Relaxed structures from a DFT study of O on P's site at the P core of the 30° Shockley partial in GaP (F-43m)

They can include metastable forms and reference structures, such as a clean host or a free molecule. Learned potentials proposed many of the starting structures, and made any amorphous part.

The defect in the dipole's cell (Ga288OP287, net moment 1 μB), relaxed in r2SCAN:
576
Lattice="20.6184 -18.908 0.9328 19.5518 18.908 -0.8187 0 0 15.4207" pbc="T T T"
P 12.014 9.032 -0.341
Ga 27.622 9.869 -0.273
P 16.519 5.884 -0.173
Ga 25.435 6.693 -0.193
P 18.738 9.03 -0.155
P 25.414 9.051 -0.198
Ga 14.257 9.813 -0.223
P 14.286 12.182 -0.2
P 21.063 2.742 -0.062
Ga 16.565 3.522 -0.105
Ga 23.276 3.536 -0.087
P 23.221 5.895 -0.14
Ga 18.751 6.669 -0.14
Ga 20.967 9.819 -0.149
P 20.982 12.18 -0.117
Ga 16.53 12.964 -0.126
Ga 23.208 12.973 -0.147
P 23.252 15.331 -0.077
P 16.596 15.328 -0.044
Ga 18.843 16.128 -0.016
P 12.209 -0.42 0.149
Ga 14.437 0.38 0.073
Ga 21.168 0.384 0.052
Ga 25.829 -2.753 0.237
Ga 12.427 -2.76 0.255
P 28.168 -6.68 0.392
P 10.211 -3.477 0.446
P 30.423 -3.457 0.394
Ga 10.252 -5.852 0.461
Ga 30.407 -5.852 0.485
P 8.061 -6.692 0.572
Ga 5.925 -2.789 0.665
Ga 32.694 -2.737 0.813
P 6.185 -0.437 0.829
Ga 3.963 0.389 0.934
P 39.644 -0.412 1.073
Ga 37.447 0.399 1.12
P 32.91 -0.376 1.195
P 4.105 2.752 1.157
Ga 6.38 3.487 1.237
P 6.404 5.865 1.335
Ga 33.194 3.63 1.429
P 33.205 5.972 1.471
Ga 8.647 6.645 1.5
P 10.875 2.595 1.639
P 30.972 2.917 1.623
Ga 28.753 6.749 1.61
P 28.739 9.094 1.63
Ga 10.894 9.845 1.561
Ga 13.138 3.447 1.735
P 13.125 5.834 1.661
P 26.555 5.915 1.726
Ga 15.369 6.642 1.739
P 15.373 9.015 1.717
Ga 24.307 9.839 1.739
P 17.706 2.742 1.84
P 24.398 2.749 1.844
Ga 26.598 3.556 1.777
P 19.879 5.888 1.794
Ga 22.102 6.68 1.786
P 22.085 9.041 1.775
Ga 17.612 9.807 1.769
P 17.638 12.174 1.802
P 24.316 12.201 1.771
Ga 19.874 12.966 1.82
P 28.92 -0.394 1.946
Ga 24.528 0.391 1.946
Ga 19.932 3.528 1.851
P 19.936 15.329 1.899
Ga 22.174 16.128 1.879
P 15.585 -0.402 2.007
P 22.319 -0.406 1.978
Ga 17.809 0.386 1.978
Ga 30.978 0.64 2.029
P 18.022 -16.141 2.116
Ga 20.252 -15.347 2.09
P 20.231 -3.546 2.107
Ga 15.741 -2.757 2.122
Ga 22.454 -2.764 2.113
Ga 10.922 0.224 2.072
P 20.303 -12.986 2.165
Ga 15.874 -12.171 2.216
Ga 22.538 -12.204 2.18
P 15.869 -9.818 2.24
P 22.555 -9.84 2.206
Ga 18.092 -9.041 2.201
P 18.066 -6.684 2.184
P 24.783 -6.698 2.224
Ga 20.29 -5.904 2.172
P 13.53 -3.54 2.198
P 26.979 -3.539 2.206
Ga 24.793 -9.066 2.252
Ga 13.595 -5.894 2.251
Ga 27.018 -5.908 2.294
Ga 29.217 -2.739 2.26
P 29.281 -9.877 2.396
Ga 11.4 -9.017 2.351
P 11.371 -6.655 2.364
P 31.533 -6.678 2.447
Ga 9.164 -2.602 2.411
O 9.182 -0.637 2.417
Ga 6.984 -5.901 2.523
Ga 33.786 -5.926 2.649
P 6.998 -3.534 2.59
P 33.84 -3.558 2.728
Ga 7.453 0.243 2.747
Ga 36.108 -2.784 2.822
P 2.807 -0.412 2.834
Ga 0.591 0.396 2.899
P 36.331 -0.42 3.024
Ga 34.155 0.396 3.099
P 7.547 2.629 3.161
P 34.262 2.771 3.316
Ga 32.093 6.75 3.411
Ga 9.773 3.451 3.502
Ga 29.856 3.709 3.547
P 9.774 5.834 3.467
P 29.857 6.029 3.537
P 12.015 9.032 3.515
Ga 12.01 6.649 3.564
Ga 14.255 9.817 3.632
Ga 27.627 9.849 3.578
P 14.321 2.724 3.701
P 27.709 2.774 3.705
Ga 16.561 3.516 3.746
P 16.514 5.877 3.682
P 23.223 5.893 3.711
Ga 18.748 6.665 3.713
Ga 25.436 6.693 3.659
P 18.735 9.026 3.699
P 25.413 9.048 3.656
Ga 20.965 9.817 3.706
P 14.28 12.189 3.657
P 20.98 12.178 3.739
Ga 16.524 12.966 3.73
Ga 23.206 12.971 3.715
P 21.064 2.742 3.787
Ga 23.275 3.534 3.765
P 16.583 15.331 3.816
P 23.251 15.331 3.793
Ga 18.829 16.129 3.836
P 18.976 -0.404 3.896
P 25.607 -0.408 3.911
Ga 14.411 0.373 3.909
Ga 21.187 0.384 3.888
Ga 27.785 0.405 3.853
P 21.355 -16.144 4.008
Ga 23.602 -15.36 4.02
P 16.885 -3.546 4.042
Ga 19.099 -2.761 4.019
P 12.161 -0.44 4.024
Ga 16.928 -15.34 4.06
P 16.968 -12.979 4.128
P 23.653 -12.996 4.107
Ga 19.194 -12.195 4.099
P 19.203 -9.834 4.125
Ga 21.433 -9.053 4.128
P 21.413 -6.692 4.108
Ga 16.944 -5.903 4.108
Ga 23.645 -5.917 4.136
P 23.589 -3.554 4.063
Ga 12.427 -2.78 4.147
Ga 25.817 -2.763 4.099
Ga 25.899 -12.226 4.176
P 25.92 -9.852 4.193
P 12.532 -9.814 4.245
Ga 14.754 -9.039 4.174
P 14.727 -6.687 4.159
P 28.168 -6.681 4.249
Ga 28.16 -9.064 4.297
Ga 10.25 -5.874 4.307
Ga 30.41 -5.863 4.341
P 10.206 -3.489 4.339
P 30.433 -3.469 4.254
P 8.059 -6.708 4.433
Ga 5.923 -2.784 4.57
Ga 32.715 -2.761 4.652
P 6.205 -0.431 4.685
Ga 3.962 0.387 4.757
P 39.605 -0.408 4.914
Ga 30.96 0.638 4.933
P 33.012 -0.41 5.009
Ga 37.4 0.401 4.986
P 4.104 2.748 5.009
Ga 6.374 3.483 5.075
P 6.404 5.864 5.169
Ga 33.198 3.626 5.262
P 33.204 5.968 5.318
P 30.981 2.902 5.425
Ga 8.644 6.648 5.359
Ga 10.893 9.845 5.417
P 10.939 2.661 5.516
P 13.146 5.866 5.522
Ga 28.746 6.747 5.492
P 28.739 9.087 5.493
Ga 13.182 3.494 5.605
Ga 26.586 3.558 5.627
P 19.878 5.884 5.647
P 26.548 5.914 5.582
Ga 15.386 6.66 5.596
Ga 22.1 6.669 5.639
P 15.38 9.027 5.57
P 22.074 9.026 5.63
Ga 17.617 9.812 5.623
Ga 24.294 9.811 5.597
P 24.288 12.163 5.632
P 17.715 2.741 5.689
P 24.388 2.747 5.7
Ga 19.937 3.526 5.703
P 17.638 12.175 5.653
Ga 19.871 12.967 5.673
P 19.922 15.329 5.749
Ga 22.152 16.135 5.734
P 15.642 -0.41 5.808
P 22.295 -0.41 5.837
P 29.015 -0.364 5.761
Ga 17.85 0.385 5.801
Ga 24.493 0.388 5.822
Ga 20.243 -15.347 5.945
P 18.009 -16.14 5.976
P 20.298 -12.985 6.02
Ga 22.534 -12.202 6.032
P 18.064 -6.686 6.037
Ga 20.287 -5.906 6.027
P 13.577 -3.575 6.041
P 20.226 -3.548 5.96
Ga 15.773 -2.765 5.966
Ga 22.447 -2.767 5.968
Ga 11.153 0.34 6.046
Ga 15.872 -12.173 6.069
P 15.867 -9.821 6.093
P 22.552 -9.838 6.06
Ga 24.792 -9.063 6.109
Ga 18.09 -9.043 6.055
P 24.784 -6.694 6.08
Ga 13.614 -5.927 6.097
P 26.987 -3.528 6.061
Ga 29.229 -2.715 6.109
Ga 11.415 -9.066 6.186
P 11.402 -6.721 6.178
Ga 27.021 -5.9 6.15
P 29.279 -9.876 6.251
P 31.529 -6.678 6.306
Ga 6.951 -5.967 6.39
Ga 9.16 -2.884 6.393
Ga 33.779 -5.915 6.51
P 6.95 -3.628 6.474
P 33.821 -3.542 6.602
Ga 36.086 -2.768 6.681
P 2.773 -0.404 6.657
Ga 0.57 0.399 6.723
Ga 7.084 0.385 6.745
P 36.241 -0.398 6.891
Ga 34.034 0.441 7.023
P 7.469 2.718 7.042
P 9.16 -0.607 7.104
P 34.229 2.801 7.184
P 9.766 5.836 7.325
Ga 32.09 6.727 7.272
Ga 9.762 3.448 7.366
Ga 29.87 3.606 7.405
P 29.869 5.956 7.385
Ga 12.007 6.656 7.422
P 12.013 9.037 7.371
Ga 27.619 9.833 7.439
P 16.531 5.892 7.537
Ga 25.431 6.678 7.521
P 25.408 9.031 7.514
Ga 14.256 9.819 7.486
P 14.281 12.189 7.508
P 14.372 2.735 7.557
P 21.063 2.739 7.644
P 27.694 2.776 7.552
Ga 16.593 3.534 7.602
Ga 23.275 3.531 7.625
P 23.217 5.888 7.569
Ga 18.76 6.672 7.569
P 18.737 9.031 7.555
Ga 20.964 9.815 7.562
P 20.967 12.174 7.595
Ga 16.524 12.968 7.58
Ga 23.189 12.961 7.572
P 23.212 15.318 7.646
P 25.643 -0.399 7.744
Ga 27.844 0.427 7.665
P 16.581 15.331 7.66
Ga 18.822 16.132 7.687
P 12.469 -0.45 7.839
P 18.969 -0.404 7.756
Ga 14.621 0.388 7.755
Ga 21.177 0.381 7.751
P 21.348 -16.143 7.858
Ga 23.594 -15.354 7.874
Ga 16.907 -15.337 7.919
P 16.891 -3.549 7.901
P 23.588 -3.55 7.917
Ga 19.103 -2.761 7.877
P 16.959 -12.976 7.986
P 23.649 -12.992 7.957
Ga 19.187 -12.193 7.954
Ga 25.9 -12.236 8.026
P 25.92 -9.859 8.045
P 19.199 -9.832 7.981
Ga 14.751 -9.052 8.033
Ga 21.429 -9.052 7.983
P 14.73 -6.699 8.02
P 21.411 -6.69 7.964
Ga 16.945 -5.907 7.965
Ga 23.643 -5.913 7.991
Ga 12.491 -2.815 7.983
Ga 25.816 -2.755 7.951
P 12.53 -9.834 8.105
P 28.166 -6.679 8.105
P 30.425 -3.458 8.112
Ga 28.158 -9.062 8.153
Ga 10.317 -6.06 8.156
Ga 30.405 -5.85 8.197
P 10.346 -3.752 8.17
P 8.07 -6.738 8.288
Ga 5.869 -2.786 8.419
Ga 32.695 -2.704 8.531
P 5.92 -0.419 8.596
P 39.608 -0.406 8.749
Ga 3.771 0.411 8.654
Ga 37.412 0.401 8.808
P 32.864 -0.352 8.922
P 4.064 2.763 8.877
Ga 6.342 3.514 8.964
P 6.39 5.884 9.043
Ga 33.161 3.621 9.153
P 33.195 5.968 9.191
Ga 8.641 6.651 9.218
P 10.99 2.685 9.346
P 30.951 2.89 9.325
Ga 28.751 6.731 9.326
P 28.744 9.07 9.342
Ga 10.892 9.851 9.273
P 9.225 -0.617 9.379
Ga 13.214 3.52 9.448
P 13.161 5.886 9.372
P 26.553 5.902 9.439
Ga 15.397 6.674 9.45
P 15.383 9.038 9.426
Ga 26.6 3.544 9.501
P 19.884 5.889 9.505
Ga 22.105 6.673 9.498
P 22.078 9.03 9.486
Ga 17.618 9.818 9.479
Ga 24.299 9.816 9.45
P 17.631 12.181 9.511
P 24.297 12.17 9.479
Ga 19.862 12.967 9.531
P 28.885 -0.393 9.614
P 17.728 2.746 9.551
P 24.395 2.744 9.558
Ga 19.945 3.531 9.563
P 19.904 15.328 9.607
Ga 22.129 16.13 9.592
P 15.694 -0.406 9.712
P 22.305 -0.408 9.694
Ga 11.322 0.357 9.708
Ga 17.885 0.39 9.689
Ga 24.514 0.386 9.665
P 18.004 -16.14 9.823
Ga 20.234 -15.344 9.795
P 20.226 -3.545 9.821
Ga 15.789 -2.764 9.831
Ga 22.449 -2.766 9.826
P 20.295 -12.983 9.872
Ga 15.865 -12.175 9.932
Ga 22.531 -12.201 9.886
P 22.549 -9.839 9.914
Ga 18.087 -9.042 9.914
P 18.061 -6.684 9.899
P 24.777 -6.7 9.934
Ga 20.286 -5.905 9.885
P 13.594 -3.576 9.91
P 26.968 -3.542 9.917
Ga 30.94 0.631 9.949
P 15.864 -9.822 9.957
Ga 24.788 -9.067 9.961
Ga 13.622 -5.93 9.96
Ga 27.011 -5.907 10.006
Ga 9.21 -2.906 10.042
Ga 29.198 -2.718 9.961
P 29.279 -9.872 10.107
Ga 11.427 -9.097 10.066
P 11.426 -6.766 10.078
P 31.532 -6.672 10.158
Ga 6.962 -5.95 10.232
P 6.978 -3.603 10.292
Ga 33.784 -5.915 10.36
P 33.838 -3.549 10.439
Ga 36.106 -2.777 10.533
Ga 7.233 0.334 10.466
P 2.674 -0.41 10.553
Ga 0.497 0.404 10.608
P 36.342 -0.416 10.736
Ga 34.152 0.37 10.823
P 7.514 2.681 10.873
P 34.249 2.76 11.031
Ga 32.091 6.748 11.144
Ga 9.79 3.433 11.207
P 9.776 5.829 11.17
P 12.015 9.041 11.224
Ga 29.88 3.706 11.265
P 29.856 6.027 11.256
Ga 12.01 6.659 11.273
Ga 14.257 9.824 11.343
Ga 27.629 9.836 11.287
P 14.364 2.741 11.411
P 27.724 2.761 11.417
P 16.53 5.892 11.392
P 23.224 5.889 11.426
Ga 18.759 6.673 11.425
Ga 25.439 6.685 11.373
P 18.739 9.033 11.409
P 25.414 9.038 11.367
Ga 20.966 9.819 11.416
P 14.279 12.194 11.367
P 20.975 12.179 11.446
Ga 16.523 12.97 11.443
Ga 23.198 12.97 11.418
P 21.066 2.741 11.505
Ga 16.587 3.532 11.457
Ga 23.279 3.53 11.482
P 16.579 15.333 11.529
P 23.238 15.327 11.484
P 18.981 -0.4 11.642
P 25.603 -0.407 11.626
Ga 14.544 0.385 11.605
Ga 21.192 0.384 11.62
Ga 27.795 0.379 11.556
Ga 18.822 16.132 11.555
P 21.325 -16.139 11.717
Ga 23.57 -15.344 11.736
Ga 19.105 -2.758 11.742
P 12.363 -0.423 11.676
Ga 16.909 -15.343 11.773
P 16.963 -12.98 11.842
P 23.64 -12.983 11.817
Ga 19.189 -12.196 11.812
P 19.199 -9.834 11.839
Ga 21.43 -9.054 11.84
P 21.409 -6.692 11.821
Ga 16.945 -5.9 11.83
Ga 23.642 -5.918 11.848
P 23.584 -3.555 11.776
P 16.892 -3.543 11.773
Ga 12.457 -2.781 11.815
Ga 25.811 -2.76 11.811
Ga 25.889 -12.217 11.891
P 25.917 -9.845 11.904
Ga 14.753 -9.039 11.897
P 14.729 -6.688 11.891
P 12.534 -9.817 11.996
Ga 28.16 -9.058 12.009
P 28.17 -6.675 11.958
Ga 10.298 -5.96 11.991
Ga 30.41 -5.843 12.049
P 10.284 -3.626 11.98
P 30.439 -3.449 11.956
P 8.075 -6.729 12.132
Ga 5.903 -2.767 12.249
Ga 32.73 -2.739 12.372
P 6.015 -0.405 12.372
Ga 31.009 0.626 12.44
Ga 3.84 0.395 12.456
P 39.602 -0.408 12.659
Ga 37.402 0.398 12.711
P 4.075 2.755 12.712
P 33.06 -0.412 12.767
Ga 6.353 3.495 12.784
P 6.395 5.872 12.883
Ga 33.189 3.623 12.979
P 33.209 5.968 13.043
P 30.993 2.873 13.138
Ga 8.644 6.642 13.062
Ga 10.892 9.848 13.127
P 9.08 -0.547 13.197
P 10.974 2.685 13.202
P 13.157 5.884 13.225
Ga 28.751 6.753 13.206
P 28.739 9.096 13.213
Ga 13.191 3.516 13.299
Ga 26.602 3.553 13.331
P 26.554 5.914 13.297
Ga 15.392 6.671 13.303
P 15.385 9.036 13.28
P 22.077 9.03 13.34
Ga 17.621 9.817 13.334
Ga 24.298 9.82 13.302
P 24.297 12.173 13.329
P 17.712 2.744 13.41
P 24.398 2.748 13.416
Ga 19.935 3.527 13.42
P 19.879 5.886 13.361
Ga 22.101 6.673 13.351
P 17.643 12.18 13.365
Ga 19.876 12.971 13.384
Ga 22.167 16.136 13.438
P 29.071 -0.342 13.457
Ga 24.509 0.39 13.544
P 19.934 15.332 13.46
P 15.611 -0.398 13.582
P 22.305 -0.407 13.568
Ga 11.153 0.332 13.559
Ga 17.829 0.387 13.55
P 18.004 -16.141 13.686
Ga 20.235 -15.346 13.661
P 20.297 -12.984 13.733
Ga 22.533 -12.2 13.749
Ga 20.287 -5.904 13.743
P 20.227 -3.545 13.683
Ga 15.758 -2.754 13.688
Ga 22.449 -2.765 13.686
Ga 15.873 -12.17 13.785
P 15.868 -9.817 13.815
P 22.553 -9.836 13.772
Ga 24.793 -9.061 13.822
Ga 18.091 -9.04 13.772
P 18.064 -6.683 13.758
P 24.787 -6.692 13.791
Ga 13.601 -5.901 13.817
P 13.555 -3.548 13.759
P 26.994 -3.525 13.767
Ga 29.229 -2.684 13.802
Ga 11.405 -9.025 13.932
P 11.381 -6.669 13.945
Ga 27.023 -5.895 13.858
Ga 9.157 -2.745 13.882
P 29.28 -9.878 13.959
P 31.53 -6.674 14.014
Ga 6.959 -5.944 14.071
P 6.98 -3.608 14.129
Ga 33.782 -5.92 14.224
P 33.832 -3.552 14.313
Ga 7.273 0.354 14.303
Ga 36.095 -2.771 14.401
P 2.799 -0.406 14.415
Ga 0.593 0.396 14.471
P 36.283 -0.405 14.632
Ga 34.088 0.434 14.717
P 7.483 2.701 14.723
P 34.245 2.794 14.891
Ga 9.749 3.433 15.042
P 9.769 5.827 15.027
Ga 32.09 6.748 14.985
Ga 29.889 3.606 15.084
P 29.876 5.961 15.102
Ga 12.004 6.648 15.127
P 14.332 2.731 15.266
P 27.713 2.78 15.266
Ga 27.895 0.432 15.351
P 18.953 -0.402 15.49
P 25.684 -0.395 15.464
P 21.354 -16.143 15.571
Ga 23.601 -15.357 15.585
Ga 16.918 -15.338 15.633
P 16.874 -3.54 15.624
P 23.599 -3.547 15.629
Ga 19.09 -2.759 15.595
P 16.967 -12.977 15.698
P 23.653 -12.994 15.673
Ga 19.193 -12.193 15.668
Ga 25.904 -12.238 15.744
P 19.205 -9.832 15.694
Ga 21.435 -9.051 15.696
Ga 14.747 -9.033 15.748
P 14.717 -6.679 15.74
P 21.418 -6.689 15.676
Ga 16.937 -5.898 15.682
Ga 23.65 -5.91 15.702
P 25.922 -9.86 15.76
P 12.524 -9.806 15.836
Ga 28.161 -9.064 15.862
